Within PBEsol+D3, I5Pb2Rb in I4/mcm (at 2 gigapascals) is found to have an atomic volume of 34.4 Å³/atom.
Within GGA-PBEsol, Dy2IrNi in Fm-3m (under uniaxial strain of +1.5% in the [001] direction, other dimensions fixed) is found to have a mean nearest-neighbor separation of 2.904 Å, a shortest Ni–X distance (X in the first shell) of 2.904 Å and a longest Ni bond length in the first coordination shell of 2.904 Å.
Within MACE-MPA-0 (machine-learned potential), F5Li2OSb in P31 ((0001) biaxial strain, ε = -0.8%) is found to have an atomic volume of 11.7 Å³/atom.
Within GGA-PBE, AlGaNP in P3m1 is found to have an E_form of -0.37 eV atom⁻¹.